Calculated properties

GeSi5N8 [I-4], biaxially strained by +3% in the (100) plane by r²SCAN -> calculated band gap 3.97 eV